First-principles data

r2SCAN+U run on RaMnF5 in P212121, no. 19 finished: magnetic moment per atom = 0.6 μ_B/atom
r2SCAN+rVV10 run on Bi7Sb in Cm, no. 8 finished: density of states at the Fermi level = 0.067 per eV per atom
DFT (r2SCAN) run on Ca8Ag2Sn in C2/m, no. 12 finished: ΔH_f = -0.2 eV/atom
r2SCAN+U+rVV10 run on LiTlFe2Cl8 in C2/m, no. 12 finished: ΔH_f = -1.2 eV/atom
r2SCAN+rVV10 run on C2H10K4N2OPbSe4 in P-1 finished: number of 3p electrons per potassium atom in filled states = 6.0, barycentre of the filled part of the K 3p band referenced to the valence band edge E_v = -13.00 eV, number of 6s electrons per lead atom in filled states = 1.4, barycentre of the filled part of the Pb 6s band referenced to the valence band edge E_v = -8.04 eV, number of 6p electrons per lead atom in filled states = 2.0, barycentre of the filled part of the Pb 6p band referenced to the valence band edge E_v = -3.63 eV
DFT (r2SCAN) run on CsCrP2S7 in C2 finished: cesium electric field gradient (V_zz) = 6.15 ×10²¹ V/m², (V_xx − V_yy)/V_zz at the Cs site = 0.55, modulus of the cesium nuclear quadrupole coupling e²Qq/h = 0.510 MHz, maximum cesium nuclear quadrupole resonance (NQR) frequency = 0.106 MHz, chromium electric field gradient (V_zz) = -0.62 ×10²¹ V/m², (V_xx − V_yy)/V_zz at the Cr site = 0.32
DFT (r2SCAN) run on Ba2MgAu3Al4 in P-4m2, no. 115 finished: number of 5p electrons per barium atom in filled states = 6.0, occupied Ba 5p band center relative to the Fermi level = -13.28 eV, number of 5d electrons per gold atom in filled states = 9.6, occupied Au 5d band center relative to the Fermi level = -5.03 eV, number of 3p electrons per aluminum atom in filled states = 2.6, occupied Al 3p band center relative to the Fermi level = -2.36 eV
DFT (r2SCAN) run on Ti2NiIr2CuAl2 in P-4m2, no. 115 finished: density of states at the Fermi level = 0.40 per eV per atom